Calculations on LiH2PO3S in Cm, no. 8 with PBEsol+D3(BJ) yield a calculated direct band gap of 4.447 eV.
Calculations on PbSrF6 in R-3, no. 148 (cell parameters taken from BaPbF6) with MN12-SX yield a calculated direct band gap of 5.558 eV.
With DD-r2SCANH+SOC, we obtain for PtS6F2 in C2/m, no. 12 (cell parameters taken from NiS6F2) a calculated direct band gap of 3.095 eV.
With HSEsol, we obtain for AgGaSe2O8 in C2/m (-1% biaxial strain in the (001) plane) a calculated direct band gap of 3.392 eV.